Compound	Symmetry	Case	Theory	Remark	Result
ZnTiGa2	P4/mmm	-	HSE06 hybrid DFT	-	average DOS within approximately ±0.2 eV of the Fermi level 0.212 states/eV per atom; average vF 8.925 10⁵ m/s
TiNbSi4	F222	-	r2SCAN+SOC	-	average DOS within approximately ±0.2 eV of the Fermi level 0.246 states/eV per atom
Ti2AlC	R-3m	-	HSE06 hybrid DFT	-	average DOS within approximately ±0.2 eV of the Fermi level 0.224 states/eV per atom; average vF 5.972 10⁵ m/s
RhCo7	Fm-3m, No. 225	-	r2SCAN meta-GGA	-	average DOS within approximately ±0.2 eV of the Fermi level 0.739 states/eV per atom; spin polarisation in the vicinity of the Fermi level -61.92 %; maximum spin magnetic moment on a single atom 2.004 μ_B
In4AlAs3Sb2	R3m	-1.5% biaxial strain in the (0001) plane	HSE06 hybrid DFT	-	average DOS within approximately ±0.2 eV of the Fermi level 0.023 states/eV per atom; E(ε) − E(0) 4.813 meV atom⁻¹; mean in-plane normal stress in the tension-positive convention -1.753 GPa
W3Rh	Pm-3n	-	HSE03+SOC	-	average DOS within approximately ±0.2 eV of the Fermi level 0.806 states/eV per atom
LaNi2Al3	P6/mmm	-	r2SCAN meta-GGA	-	average DOS within approximately ±0.2 eV of the Fermi level 0.639 states/eV per atom; polarization-averaged intraband plasma energy 4.907 eV; basal-plane Drude plasma energy ħω_p 4.834 eV; unscreened plasma frequency along c 5.049 eV; orientationally averaged ρλ figure of merit 11.24 10⁻¹⁶ Ω m²; basal-plane ρλ 10.68 10⁻¹⁶ Ω m²
LaCuBi2	P4/nmm, No. 129	-	r2SCAN meta-GGA	doubtful	average DOS within approximately ±0.2 eV of the Fermi level 0.346 states/eV per atom
Ta3W2N5	P-6m2	-	r2SCAN meta-GGA	-	average DOS within approximately ±0.2 eV of the Fermi level 0.347 states/eV per atom
Zr2GeN	P63/mmc	-	r2SCAN meta-GGA	-	average DOS within approximately ±0.2 eV of the Fermi level 0.398 states/eV per atom
TiMo3	Immm, No. 71	-	DFT-LDA	-	average DOS within approximately ±0.2 eV of the Fermi level 0.635 states/eV per atom; average vF 5.344 10⁵ m/s
Pb2BiNbO6	P4/mmm, No. 123	-	MGGAC	-	average DOS within approximately ±0.2 eV of the Fermi level 0.180 states/eV per atom
PtNi3Al4	Im-3m	-	rMS-RPBEl	-	average DOS within approximately ±0.2 eV of the Fermi level 0.397 states/eV per atom
Ta2CrRu	Fm-3m	on the lattice of Ta2WRu	DFT (PBEsol)	-	average DOS within approximately ±0.2 eV of the Fermi level 0.309 states/eV per atom; average vF 4.137 10⁵ m/s; maximum spin magnetic moment on a single atom 0.000 μ_B
Cr3Si-type trimolybdenum silicide	-	fixed Ti3Si cell	HSE06 hybrid DFT	-	average DOS within approximately ±0.2 eV of the Fermi level 0.397 states/eV per atom
WRuIr2	I-4m2, No. 119	fixed WRuNi2 cell	HSE06 hybrid DFT	-	average DOS within approximately ±0.2 eV of the Fermi level 0.436 states/eV per atom; average vF 6.630 10⁵ m/s
LaPt3Al2	P6/mmm, No. 191	-	rMS-RPBEl	-	average DOS within approximately ±0.2 eV of the Fermi level 0.327 states/eV per atom
TaRhNi4	F-43m	-0.75% biaxial strain in the (001) plane	DFT-LDA	-	average DOS within approximately ±0.2 eV of the Fermi level 1.139 states/eV per atom
HfPt	P4/nmm, No. 129	-	HSE06 hybrid DFT	-	average DOS within approximately ±0.2 eV of the Fermi level 0.593 states/eV per atom; average vF 4.895 10⁵ m/s
V4InSnC2	P-6m2, No. 187	-	DFT-LDA	-	average DOS within approximately ±0.2 eV of the Fermi level 0.691 states/eV per atom
Hf2ScN	P6_3/mmc, No. 194	uniaxial strain ∥ [11-20]: +2.4%, transverse dimensions constant	DFT (PBEsol)	-	average DOS within approximately ±0.2 eV of the Fermi level 1.024 states/eV per atom; E(ε) − E(0) 7.331 meV atom⁻¹; σ (uniaxial, tension positive) 5.676 GPa
Sr2PdPtSn6	Amm2, No. 38	-	optB88-vdW	-	average DOS within approximately ±0.2 eV of the Fermi level 0.368 states/eV per atom
Hf2Zr2O	P-3m1, No. 164	-	DFT (PBEsol)	-	average DOS within approximately ±0.2 eV of the Fermi level 0.835 states/eV per atom
HfV3C4	Pmm2, No. 25	-	DFT (PBEsol)	-	average DOS within approximately ±0.2 eV of the Fermi level 0.550 states/eV per atom; GH 61.93 GPa; polycrystalline Young's modulus (Hill) 168.8 GPa; VRH Poisson's ratio 0.363; longitudinal acoustic velocity (polycrystalline average) 6.639 km s⁻¹; transverse wave speed cT in a polycrystalline solid 3.082 km s⁻¹